Simulation summary

1. CuSn2 (Fm-3m), on the lattice of IrSn2: PBEsol (remark: doubtful) density of states within about 0.2 eV of the Fermi level 0.468 states/eV per atom, mean Fermi velocity 11.06 10⁵ m/s